DFT results

compound & system & functional & remark & leaving-group distance d(Mg–O_lg) at the attacked Mg [Å] & Mg–N distance (attacked atom to the molecule's N) [Å] & interatomic distance between the reacting molecule's N and the migrating H [Å] & d(O_leaving–H_transferred) [Å] \\
\hline
amorphous CaMgSi2O6 & reaction Mg-O + NH3 → Mg-NH2 + H-O of one molecule with one Mg-O bond, at one 2.01 Å bond picked for a low transition state, with the attacked Mg bonded to 4 O, and the leaving O to 1 Si, 2 Mg and 1 Ca at angles of 87°, 113° and 126° to the bond, at the transition state & r2SCAN+rVV10 & a learned potential made the glass; other bonds change too & 3.15 & 2.04 & 1.75 & 0.99 \\